First-principles data

| formula | space group | system | theory | electron affinity χ [eV] |
|---|---|---|---|---|
| tetragonal CdMgTe$_2$ (0 0 1) | #122 | Cd (out of MgCd) termination above 2 Te, from the bulk band edges | HSE06 | 3.4 |
| α-zirconium sulfate (0 0 1) | - | half a layer of O termination above O, SO$_2$, O, Zr, S, O, 2 O, 2 O, O, S, Zr, O, SO$_2$, O and 2 O, from the bulk band edges | r2SCAN | 4.5 |